Calculated properties

Q: What does transition-state theory on HSE06-D3(BJ)//r2SCAN+rVV10 (no better than guessing on published processes) give for the initial uptake of HfCl4 with no inhibitor on Si(100)-(2×1), with one OH and one H on each dimer, and every OH on the same side of the row versus amorphous SiO2 with 4.1 OH per nm² (P$_{prec}$ = 10 Pa) (remark: r2SCAN+rVV10 missed its lab check on sticking probabilities; first steps on ideal surfaces, not a film's selectivity; one patch of a glass that a learned potential made; the slab has a lower form; this approach missed its lab check on selectivity)?
A: The log10 of the uptake rate on hydroxylated Si over that on SiO2 (150 °C) is 0.0, the log10 of the uptake rate on hydroxylated Si over that on SiO2 (250 °C) is 0.0 and the log10 of the uptake rate on hydroxylated Si over that on SiO2 (350 °C) is -0.2.